When TaN (tantalum nitride) [P-6m2] (WC-type, (0001)[2-1-10] shear, other stress components relaxed) is calculated with r2SCAN meta-GGA, the true shear stress (at 1.4% shear strain) is 3.51 GPa, the true shear stress (at 3.5% shear strain) is 8.72 GPa, the true shear stress (at 7% shear strain) is 17.0 GPa, the true shear stress (at 10.5% shear strain) is 24.4 GPa and the true shear stress (at 14% shear strain) is 30.7 GPa.
We ran RPBE on Fe [Im-3m] (pure shear stress on the (001) plane in the [100] direction) (remark: functionals differ widely for this metal) and found that its true shear stress (at 15.8% shear strain) is 12.7 GPa, its true shear stress (at 16.3% shear strain) is 12.7 GPa, its true shear stress (at 16.6% shear strain) is 12.7 GPa and its true shear stress (at 17.1% shear strain) is 12.3 GPa.
We ran DFT (PBEsol) on Ru [P63/mmc] (under a constant hydrostatic tension of 2 GPa, in shear on (0001) along [1-100], other stresses relaxed, stress and strain counted from the hydrostatic state) and found that its true shear stress (at 1.4% shear strain) is 2.83 GPa, its true shear stress (at 3.5% shear strain) is 6.97 GPa, its true shear stress (at 7% shear strain) is 13.2 GPa, its true shear stress (at 10.5% shear strain) is 17.2 GPa, its true shear stress (at 12.2% shear strain) is 18.1 GPa and its true shear stress (at 14% shear strain) is 17.8 GPa.
We ran DFT (PBEsol) on TiN (titanium nitride) [Fm-3m] (pure shear stress on the (001) plane in the [100] direction) and found that its true shear stress (at 1.4% shear strain) is 2.47 GPa, its true shear stress (at 3.5% shear strain) is 6.10 GPa, its true shear stress (at 7% shear strain) is 12.0 GPa, its true shear stress (at 10.5% shear strain) is 17.8 GPa, its true shear stress (at 14% shear strain) is 23.5 GPa and its true shear stress (at 17.5% shear strain) is 29.0 GPa.
When Al2O3 (aluminum oxide) [R-3c] (corundum phase, relaxed shear deformation on the (01-12) plane in the [01-1-1] direction) is calculated with r2SCAN meta-GGA, the true shear stress (at 1.4% shear strain) is 2.68 GPa, the true shear stress (at 3.5% shear strain) is 6.67 GPa, the true shear stress (at 7% shear strain) is 13.1 GPa, the true shear stress (at 10.5% shear strain) is 19.3 GPa, the true shear stress (at 14% shear strain) is 25.1 GPa and the true shear stress (at 17.5% shear strain) is 30.5 GPa.
We ran RPBE on ZnO (zinc oxide) [P6_3mc] (wurtzite phase, under pure shear stress on the (11-22) plane in the [-1-123] direction) and found that its true shear stress (at 21% shear strain) is 7.52 GPa, its true shear stress (at 24.5% shear strain) is 7.84 GPa, its true shear stress (at 28% shear strain) is 7.72 GPa and its true shear stress (at 31.5% shear strain) is 7.00 GPa.
When an ordered alloy with Ge on 1 of 2 Si sites in Si [Fd-3m] (neutral SiGe cell of symmetry F-43m, in shear on (111) along [11-2], other stresses relaxed) is calculated with r2SCAN meta-GGA, the true shear stress (at 21% shear strain) is 7.35 GPa, the true shear stress (at 24.5% shear strain) is 7.60 GPa, the true shear stress (at 28% shear strain) is 7.80 GPa, the true shear stress (at 31.5% shear strain) is 8.03 GPa, the true shear stress (at 35% shear strain) is 7.93 GPa and the true shear stress (at 38.5% shear strain) is 7.60 GPa.
We ran r2SCAN meta-GGA on an ordered alloy with Ga on 1 of 4 Al sites in AlN [P63mc] (wurtzite structure, neutral Al3GaN4 cell of symmetry P3m1, Ga fills whole (0001) planes, in shear on (10-10) along [-12-10], other stresses relaxed) and found that its true shear stress (at 21% shear strain) is 19.8 GPa, its true shear stress (at 24.5% shear strain) is 20.3 GPa, its true shear stress (at 26.2% shear strain) is 20.1 GPa and its true shear stress (at 28% shear strain) is 19.5 GPa.
When GaAs (gallium arsenide) [F-43m] (relaxed (111)[11-2] shear, constant hydrostatic P = 8 GPa, stress and strain measured from the pressurized state) is calculated with RPBE, the true shear stress (at 1.4% shear strain) is 0.49 GPa, the true shear stress (at 3.5% shear strain) is 1.14 GPa, the true shear stress (at 7% shear strain) is 2.12 GPa, the true shear stress (at 10.5% shear strain) is 2.94 GPa, the true shear stress (at 14% shear strain) is 3.59 GPa and the true shear stress (at 17.5% shear strain) is 4.09 GPa.
We ran DFT (PBEsol) on InP (indium phosphide) [F-43m] (relaxed shear on the (111) plane in the [11-2] direction at a fixed hydrostatic pressure of −2 GPa, stress and strain measured from equilibrium at that pressure) and found that its true shear stress (at 21% shear strain) is 3.63 GPa, its true shear stress (at 24.5% shear strain) is 3.94 GPa, its true shear stress (at 28% shear strain) is 4.18 GPa, its true shear stress (at 31.5% shear strain) is 4.34 GPa, its true shear stress (at 35% shear strain) is 4.37 GPa and its true shear stress (at 38.5% shear strain) is 4.30 GPa.
We ran DFT (PBEsol) on Rh [Fm-3m] (in shear on (110) along [001], other stresses relaxed) (remark: past the first instability in r2SCAN) and found that its true shear stress (at 30.6% shear strain) is 35.9 GPa and its true shear stress (at 31.5% shear strain) is 34.8 GPa.
When GaN (gallium nitride) [P6_3mc] (wurtzite phase, under pure shear stress on the (11-22) plane in the [11-2-3] direction) is calculated with RPBE, the true shear stress (at 1.4% shear strain) is 1.60 GPa, the true shear stress (at 3.5% shear strain) is 4.00 GPa, the true shear stress (at 7% shear strain) is 7.93 GPa, the true shear stress (at 10.5% shear strain) is 11.6 GPa, the true shear stress (at 14% shear strain) is 14.9 GPa and the true shear stress (at 17.5% shear strain) is 17.6 GPa.